{"compound": "EuSi(PO4)2", "space_group": "C2/m", "method": "HSE06", "maximum local magnetic moment [μ_B]": 6.85, "magnetization [T]": 0.57, "min(E_non-FM) − E_FM [meV per magnetic atom]": 0.0}
{"compound": "Ce2Lu2O7", "space_group": "P-4m2", "method": "r2SCAN", "magnetization M [μ_B/atom]": 0.00}
{"compound": "calcium gallium silicide (CaGaSi)", "space_group": "P-6m2", "method": "r2SCAN", "formation energy from the elements [eV per atom]": -0.53}
{"compound": "intermetallic NbCo3Rh4", "space_group": "P4/mmm", "method": "r2SCAN", "maximum local magnetic moment [μ_B]": 2.32, "magnetization [T]": 0.87, "absolute value of the spin polarization at E_F [%]": 47, "min(E_non-FM) − E_FM [meV per magnetic atom]": 15.1}
{"compound": "NaSc(CO3)2", "space_group": "R-3", "method": "r2SCAN", "volume [Å3/atom]": 11.0}
{"compound": "Ta3SI7", "space_group": "P3m1", "method": "r2SCAN+D3", "computed isolated monolayer bandgap [eV]": 0.91}
{"compound": "intermetallic ThIn", "space_group": "I41/amd", "method": "PBEsol", "formation energy from the elements [eV per atom]": -0.24}
{"compound": "Cs2HgSiO4", "space_group": "C2", "method": "r2SCAN+rVV10", "formation energy from the elements [eV per atom]": -1.99}
{"compound": "Tl2PdCl4", "space_group": "P4/mmm", "method": "HSE06", "computed energy band gap [eV]": 2.09}
{"compound": "CaAl2SiO6", "space_group": "C2", "method": "r2SCAN", "compression modulus [GPa]": 150}
{"compound": "GdAl4", "space_group": "I4/mmm", "method": "r2SCAN", "formation energy from the elements [eV per atom]": -0.27}
{"compound": "lithium nickel manganese oxide (LiNi2MnO4)", "space_group": "P1", "method": "r2SCAN+U", "density ρ [g cm⁻³]": 5.56, "energy relative to competing phases [meV per atom]": 6}